## vacant O site in amorphous In–Ga–Zn oxide (In:Ga:Zn = 1:1:2)
HSE06 (relaxed in HSE06) results
remark: a learned potential made the glass; probably too shallow; leaves out levels buried in the valence band; some of its traps are shallow in r2SCAN, and may ionise in a larger cell
σ_sites of the occupied KS defect level, charge 0: 0.31 eV